DFT results

At the r²SCAN level, the (203) surface of K2Ag4In3 (C2/m) shows a surface energy of 0.4 J/m2.
According to r²SCAN, MgP₂ (No. 15) has a density of 2.15 g/cm³, an energy above competing phases of 96 meV/atom and a cohesive energy of 3.28 eV/atom.
At the r²SCAN+rVV10 level, CdAlSbTe (R3m) shows a binding energy of a hydrogen-like donor of 11.2 meV, an orbital radius of a hydrogen-like donor of 57.4 Å and a static permittivity that screens a point charge of 11.2.
When Al5SiO9.5 (alloy, mullite, Pbam) is measured, the bulk modulus is 169.4 GPa (single crystal, 298 K, derived from single-crystal elastic constants, Brillouin spectroscopy). At the r²SCAN level, Al₁₀Si₂O₁₉ (No. 6) shows a bulk modulus of 125 GPa.
At the GGA-PBEsol level, the (001) surface of Tb2Ni2Zn (Immm) (no spin) shows a surface energy of 1.3 J/m2.
According to a fit to the RPA's screening (on r²SCAN's bands), SrHf(BO₃)₂ (No. 148) has an inverse range of the screening of 1.43 Å⁻¹.
At the HSE level, CdAlAsSe (No. 160) shows a calculated least direct gap of 1.95 eV.
At the r²SCAN+U+rVV10 level, CaMg₃Cr₈F₄₈ (No. 2) shows a bulk modulus of 23 GPa.